{"compound": "Pt4ZnGe2", "space_group": "P4/mmm", "method": "optB88-vdW", "calculated band gap [eV]": 0.0}
{"compound": "Sb4S5", "space_group": "P21", "method": "MACE-MPA-0+D3(BJ) (machine-learned potential)", "remark": "doubtful: it relaxed to a cell whose proportions differ from the given one's by over 8%", "lowest optical phonon at the zone centre (negative if imaginary) [cm⁻¹]": 21.31}
{"compound": "W2V2CN3", "space_group": "Pm", "method": "PET-MAD-S 1.6 (machine-learned potential)", "lowest optical phonon at the zone centre (negative if imaginary) [cm⁻¹]": 88.02}
{"compound": "Cu2SnO2", "space_group": "C2/c", "method": "r2SCAN meta-GGA", "formation energy [eV per atom]": -0.8}
{"compound": "Cu2GaBS4", "space_group": "I-4", "method": "r2SCAN+SOC", "formation energy [eV per atom]": -0.6}
{"compound": "In4P3As", "space_group": "P3m1", "method": "GGA-PBEsol", "formation energy [eV per atom]": -0.2}
{"compound": "TiIn", "space_group": "P4/mmm", "method": "MACE-MPA-0 (machine-learned potential)", "lowest optical phonon at the zone centre (negative if imaginary) [cm⁻¹]": 134.1}
{"compound": "Sc2Fe3Ir", "space_group": "R-3m", "method": "SevenNet-l3i5 (machine-learned potential)", "volume [Å³ per atom]": 15}
{"compound": "MnCd3O4", "space_group": "Pmmm", "method": "HSE12s", "remark": "doubtful", "calculated band gap [eV]": 1.0}
{"compound": "HgZn3Te2S2", "space_group": "Cm", "method": "GGA-PBEsol", "remark": "doubtful: the gap is so narrow that the bands may be inverted", "electron effective mass [electron masses]": 0.06}
{"compound": "MnRe3Ga4Si4", "space_group": "I4mm", "system": "+3% strain applied along the [110] axis", "method": "GAM", "energy relative to the unstrained cell [meV/atom]": 10.56, "uniaxial stress, positive in tension [GPa]": 9.056}
{"compound": "HfZrMoCu", "space_group": "P4mm", "method": "SevenNet-0 (machine-learned potential)", "remark": "doubtful: it relaxed to a cell whose proportions differ from the given one's by over 8%", "bulk modulus [GPa]": 105}